Crystal, Space group, System, Method, Result
Li7TaO6, No. 146, "N atom occupying an O lattice site (6-fold site), 16.7% N doping", HSE06@PBE, calculated max. energy gap near EF 2.804 eV; calculated energy of the lowest unoccupied state relative to the highest occupied state 2.055 eV; total spin moment per cell 1 μ_B; largest on-site spin moment 0.262 μ_B
kalsilite KAlSiO4, No. 159, -, HSE06@PBE, calculated max. energy gap near EF 6.359 eV; calculated energy of the lowest unoccupied state relative to the highest occupied state 6.359 eV